DFT results

r2SCAN + Landauer transport run on manganese at a coherent Σ3 (111)[1-10] twin boundary in face-centered cubic iridium, substitutional (Ir replaced), solute loading 3.12 atoms per nm² (remark: this method missed its lab check on pure metals' clean boundaries; what a magnetic solute adds depends strongly on the functional; may not be converged) finished: spin-up specific resistance = 0.514 fΩ m², spin-resolved specific resistance (spin down) = 0.779 fΩ m²
PBEsol + Landauer transport run on Mn impurity in a Σ13 [-111](431) symmetric tilt boundary of BCC Mo, substitutional (Mo replaced), solute loading 3.95 atoms per nm² (remark: the same calculation in r2SCAN missed its lab check on pure metals' clean boundaries; what a magnetic solute adds depends strongly on the functional; the functionals differ on the solute's moment; may not be converged) finished: spin-up specific resistance = 1.70 fΩ m², spin-resolved specific resistance (spin down) = 1.61 fΩ m²
r2SCAN + Landauer transport run on fcc Rh Σ9 (221)[1-10] symmetrical tilt grain boundary containing Ni, substitutional (Rh replaced), solute loading 4.62 atoms per nm² (remark: this method missed its lab check on pure metals' clean boundaries; what a magnetic solute adds depends strongly on the functional; the functionals differ on the solute's moment; may not be converged) finished: spin-up specific resistance = 1.10 fΩ m², spin-resolved specific resistance (spin down) = 0.901 fΩ m²
r2SCAN + Landauer transport run on fcc Cu Σ9 (114)[1-10] symmetrical tilt grain boundary containing Mn, substitutional (Cu replaced), solute loading 0.92 atoms per nm² (remark: this method missed its lab check on pure metals' clean boundaries; a lower structure may exist; what a magnetic solute adds depends strongly on the functional; may not be converged) finished: spin-up specific resistance = 0.237 fΩ m², spin-resolved specific resistance (spin down) = 0.336 fΩ m²
r2SCAN + Landauer transport run on Mn substituted on the Al site at the Al3Sc (L1₂) Σ3 (112)[1-10] symmetric tilt boundary, solute coverage of 1.22 nm⁻² (remark: this method missed its lab check on pure metals' clean boundaries; what a magnetic solute adds depends strongly on the functional; may not be converged) finished: spin-up specific resistance = 3.79 fΩ m², spin-resolved specific resistance (spin down) = 3.82 fΩ m²